Simulation summary

| crystal | space group | case | functional | remark | result | measured |
|---|---|---|---|---|---|---|
| Al2 Nb3 | P4/mbm | at 10 gigapascals | MS-PBEl | - | average volume per atom 16.2 Å3/atom | - |
| Cl10 H6 Pb4 Si4 | P-1 | - | rVV10 | doubtful | hole effective mass (harmonic mean over directions) 4.618 m_e | - |
| NbPt | P4/nmm | - | DFT (LDA) | - | computed E_gap 0.00 eV | NbPt (phase not stated): band gap = 0 eV (a metal, no gap) |
| Ni1 Pt1 | Pmma | at 6 gigapascals | DFT-r2SCAN | - | cell parameter a 4.275 Å; unit-cell edge length b 2.717 Å; lattice constant c 4.425 Å; crystal density 16.40 g/cm^3; mean nearest-neighbor separation 2.570 Å; shortest bond length from Pt to its first coordination sphere 2.570 Å | - |
| Al1 Ga4 N1 P4 | R3m | - | DFT-HSE06 | - | average volume per atom 18.3 Å3/atom | - |
| Ge2 Sb4 Se1 Te7 | Pm | applied [010]–[001] shear of +1.12% | DFT (LDA) | - | E_strain 0.377 meV per atom; shear stress σs 0.354 GPa | - |
| Cd1 Cl6 Cs1 Ir1 | P312 | - | DFT-r2SCAN | - | computed direct gap Eg,dir 2.634 eV | - |
| Cl4 Cu2 Mg1 | I-42m | - | DFT-r2SCAN | - | computed direct gap Eg,dir 2.052 eV | - |